Computed values

PrCoGa (Pnma) by r2SCAN (remark: metallic, and in good metals electrons carry most of the heat) => K/μ 1.58, longitudinal sound velocity 4.13 km s⁻¹, speed of sound (transverse waves) 2.42 km s⁻¹, mean sound speed 2.68 km s⁻¹, characteristic Debye temperature Θ 295 K, κ_min 0.68 W m⁻¹ K⁻¹